DFT results

## Sc3CoIr2Sn3 [P-62m]
r2SCAN results
Co-site μ$_{spin}$ magnitude (incl. SOC): 0.85 Bohr magnetons

## LiLaNpO$_{5}$ [C2/c]
r2SCAN+U results
Np-site μ$_{spin}$ magnitude (incl. SOC): 0.92 Bohr magnetons

## AmZnSbO [P4/nmm]
r2SCAN results
Am-site μ$_{spin}$ magnitude (incl. SOC): 5.40 Bohr magnetons
total spin magnetic moment with spin-orbit coupling: 6.08 μB per formula unit

## Gd$_{2}$GeAt$_{2}$ [R-3m]
r2SCAN+rVV10 results
Gd-site μ$_{spin}$ magnitude (incl. SOC): 7.04 Bohr magnetons

## LiNpF$_{5}$ [C2/c]
r2SCAN results
Np-site μ$_{spin}$ magnitude (incl. SOC): 2.42 Bohr magnetons

## Rb$_{2}$CoI$_{4}$ [P2$_{1}$/m]
r2SCAN+U+rVV10 results
Co-site μ$_{spin}$ magnitude (incl. SOC): 2.57 Bohr magnetons

## Ca$_{2}$PuZrN$_{4}$ [P2/m]
r2SCAN results
Pu-site μ$_{spin}$ magnitude (incl. SOC): 3.42 Bohr magnetons

## Li$_{2}$PaTi$_{2}$S$_{6}$ [C2/m]
r2SCAN results
Pa-site μ$_{spin}$ magnitude (incl. SOC): 0.41 Bohr magnetons
Ti-site μ$_{spin}$ magnitude (incl. SOC): 0.91 Bohr magnetons

## Ac3Al2VO9 [P-3m1]
r2SCAN+U results
V-site μ$_{spin}$ magnitude (incl. SOC): 1.51 Bohr magnetons

## Fr$_{2}$AmF$_{7}$ [C2/c]
r2SCAN results
Am-site μ$_{spin}$ magnitude (incl. SOC): 3.51 Bohr magnetons
total spin magnetic moment with spin-orbit coupling: 3.83 μB per formula unit

## CsTl$_{2}$MnBr$_{8}$ [P2/m]
r2SCAN+U+rVV10 results
Mn-site μ$_{spin}$ magnitude (incl. SOC): 3.73 Bohr magnetons
total spin magnetic moment with spin-orbit coupling: 3.22 μB per formula unit

## CsNpS$_{2}$ [P6$_{3}$/mmc]
r2SCAN+rVV10 results
Np-site μ$_{spin}$ magnitude (incl. SOC): 3.51 Bohr magnetons
total spin magnetic moment with spin-orbit coupling: 3.88 μB per formula unit